Task: estimate the r²SCAN result for the F-43m GaAs host with germanium incorporated at 3.12% of the arsenic lattice positions (6.9×10²⁰ cm⁻³) (periodic array of neutral dopants, at the undoped r2SCAN lattice) (remark: not checked against measurements).
Answer: calculated change in the band gap from the dopants' lattice strain alone -0.006 eV

Task: estimate the r²SCAN result for bulk Ge (Fd-3m) containing Sn_Ge defects at a site fraction of 0.781% (3.4×10²⁰ cm⁻³) (periodic array of neutral dopants, at the undoped r2SCAN lattice) (remark: not checked against measurements).
Answer: calculated change in the band gap from the dopants' lattice strain alone -0.013 eV

Task: estimate the r²SCAN result for the F-43m GaAs host with beryllium incorporated at 3.7% of the gallium lattice positions (8.1×10²⁰ cm⁻³) (periodic array of neutral dopants, at the undoped r2SCAN lattice) (remark: not checked against measurements).
Answer: calculated change in the band gap from the dopants' lattice strain alone 0.083 eV

Task: estimate the r²SCAN result for bulk Ge (Fd-3m) containing C_Ge defects at a site fraction of 0.781% (3.4×10²⁰ cm⁻³) (periodic array of neutral dopants, at the undoped r2SCAN lattice) (remark: not checked against measurements).
Answer: calculated change in the band gap from the dopants' lattice strain alone 0.029 eV

Q: What does r²SCAN give for bulk Si (Fd-3m) containing B_Si defects at a site fraction of 1.56% (7.7×10²⁰ cm⁻³) (periodic array of neutral dopants, at the undoped r2SCAN lattice) (remark: not checked against measurements)?
A: The calculated change in the band gap from the dopants' lattice strain alone is -0.023 eV.

Q: What does r²SCAN give for GaAs (F-43m) with Be on 6.25% of the Ga sites (1.4×10²¹ cm⁻³) (periodic array of neutral dopants, at the undoped r2SCAN lattice) (remark: not checked against measurements)?
A: The calculated change in the band gap from the dopants' lattice strain alone is 0.140 eV.

Task: estimate the r²SCAN result for Ge (Fd-3m) with Te on 1.85% of the Ge sites (8.1×10²⁰ cm⁻³) (periodic array of neutral dopants, at the undoped r2SCAN lattice) (remark: not checked against measurements; rough, as the carriers share unlike valleys).
Answer: calculated change in the band gap from the dopants' lattice strain alone -0.060 eV

Q: What does r²SCAN give for bulk Si (Fd-3m) containing Sn_Si defects at a site fraction of 1.56% (7.7×10²⁰ cm⁻³) (periodic array of neutral dopants, at the undoped r2SCAN lattice) (remark: not checked against measurements)?
A: The calculated change in the band gap from the dopants' lattice strain alone is 0.016 eV.

Task: estimate the r²SCAN result for bulk Ge (Fd-3m) containing In_Ge defects at a site fraction of 0.781% (3.4×10²⁰ cm⁻³) (periodic array of neutral dopants, at the undoped r2SCAN lattice) (remark: not checked against measurements).
Answer: calculated change in the band gap from the dopants' lattice strain alone -0.013 eV

Q: What does r²SCAN give for the F-43m GaAs host with cadmium incorporated at 3.7% of the gallium lattice positions (8.1×10²⁰ cm⁻³) (periodic array of neutral dopants, at the undoped r2SCAN lattice) (remark: not checked against measurements)?
A: The calculated change in the band gap from the dopants' lattice strain alone is -0.061 eV.

Task: estimate the r²SCAN result for bulk Ge (Fd-3m) containing P_Ge defects at a site fraction of 0.781% (3.4×10²⁰ cm⁻³) (periodic array of neutral dopants, at the undoped r2SCAN lattice) (remark: not checked against measurements; rough, as the carriers share unlike valleys).
Answer: calculated change in the band gap from the dopants' lattice strain alone -0.004 eV

Task: estimate the r²SCAN result for bulk Ge (Fd-3m) containing N_Ge defects at a site fraction of 1.56% (6.8×10²⁰ cm⁻³) (periodic array of neutral dopants, at the undoped r2SCAN lattice) (remark: not checked against measurements).
Answer: calculated change in the band gap from the dopants' lattice strain alone 0.049 eV

Q: What does r²SCAN give for the F-43m GaAs host with tin incorporated at 3.12% of the gallium lattice positions (6.9×10²⁰ cm⁻³) (periodic array of neutral dopants, at the undoped r2SCAN lattice) (remark: not checked against measurements; rough, as the carriers share unlike valleys)?
A: The calculated change in the band gap from the dopants' lattice strain alone is -0.108 eV.

Task: estimate the r²SCAN result for bulk Ge (Fd-3m) containing N_Ge defects at a site fraction of 0.463% (2.0×10²⁰ cm⁻³) (periodic array of neutral dopants, at the undoped r2SCAN lattice) (remark: not checked against measurements).
Answer: calculated change in the band gap from the dopants' lattice strain alone 0.015 eV

Q: What does r²SCAN give for Si (Fd-3m) substitutionally doped with 1.5×10²¹ cm⁻³ Sn (3.12 at.%) (periodic array of neutral dopants, at the undoped r2SCAN lattice) (remark: not checked against measurements)?
A: The calculated change in the band gap from the dopants' lattice strain alone is 0.032 eV.

Q: What does r²SCAN give for bulk Si (Fd-3m) containing Sb_Si defects at a site fraction of 0.463% (2.3×10²⁰ cm⁻³) (periodic array of neutral dopants, at the undoped r2SCAN lattice) (remark: not checked against measurements)?
A: The calculated change in the band gap from the dopants' lattice strain alone is 0.004 eV.